HSE06 ΔSCF on r2SCAN geometries predicts that a Zn atom (neighbours O at 1.93, 1.94, 1.94 and 2.05 Å; nearest metal Zn at 3.06 Å) in low-density amorphous InGaZnO4 (5.53 g/cm³) (no defects, quench #5) (remark: not checked against measurements; a learned potential made the glass) has a Zn 2p core-level shift (CLS) from the mean Zn binding energy in the pristine film of -0.25 eV.